First-principles data

Q: What does rev-vdW-DF2 give for one molybdenum atom incorporated on the nickel sublattice of NiAl at 4.3 Å below the aluminum-terminated (100) face?
A: The Mo height above the topmost atoms of the clean surface is -4.23 Å, the Mo displacement from the ideal lattice site is 0.08 Å, the distance between Mo and the closest Al atom is 2.56 Å, the distance between Mo and the closest Ni atom is 2.90 Å, the atoms-in-molecules (AIM) charge of molybdenum is -2.22 e and the largest shift in a host atom's position is 0.16 Å.

Task: estimate the rev-vdW-DF2 result for Mo substituting for one Ru atom at a depth of 2.1 Å in Al/Ru-terminated RuAl(110).
Answer: Mo height above the topmost atoms of the clean surface -1.72 Å, Mo displacement from the ideal lattice site 0.39 Å, distance between Mo and the closest Ru atom 2.42 Å, distance between Mo and the closest Al atom 2.73 Å, atoms-in-molecules (AIM) charge of molybdenum 0.04 e and largest shift in a host atom's position 0.46 Å